tetragonal germanium(IV) oxide, (001) in-plane biaxial strain of -1%; DFT (PBEsol); average electron effective mass 0.23 m_e
rhombohedral Al2Ga3P5 [R3m]; GFN1-xTB (tight binding); atomic volume 22.0 Å³ per atom
orthorhombic MgSnSiO5 [Amm2], +2.4% [001] uniaxial strain; DFT (PBE); computed band gap 1.94 eV
trigonal La5YO9 [P3m1]; DFT (PBE); a-axis lattice constant 3.898 Å; c 18.39 Å; density 6.362 g/cm³; average nearest-neighbour interatomic distance 2.402 Å; minimum first-shell coordination distance d_min of La 2.339 Å; longest La bond length in the first coordination shell 2.698 Å
tetragonal TbIrCoSi2 [P4/nmm]; DFT (PBE); atomic volume 16.1 Å³ per atom
molybdenum(IV) telluride, ultrathin sheet; DFT (PBEsol); computed band gap 1.18 eV
rock-salt ZrN [Fm-3m]; SCAN; density of states within about 0.2 eV of the Fermi energy 0.322 states/eV per atom; average Fermi velocity 10.52 10⁵ m/s
SiO2 [Ima2]; HSE06@PBE; computed band gap 7.46 eV; vs lab value: SiO2 (quartz, P3121): band gap 9.0 eV (approximate)